Formula & Symmetry & System & Theory & Result \\
\hline
Mg4Te3S & Cm & - & PBEsol & E_f -0.94 eV atom⁻¹ \\
beta-InSe & - & Zn-for-Se substitution (Zn(Se)), on 1 of 16 sublattice sites & rVV10 & calculated energy gap between occupied and unoccupied states 0.000 eV \\